Simulation summary

Within LAK on r²SCAN geometries, an O atom (bonded to 2 In and 2 Zn; 3.86 Å from the defect) at interstitial H (charge +1; as a hydroxyl; nearest metals Zn at 2.4 Å, In at 2.6 Å, In at 2.8 Å, In at 2.9 Å and In at 3.0 Å) in amorphous In-Zn-O with In:Zn = 2:1 (remark: such values missed their lab check; a learned potential made the glass; the structure isn't a minimum in HSE06; the sign means little, as η is near 1) is found to have a ¹⁷O quadrupolar coupling constant C_Q of -2.22 MHz.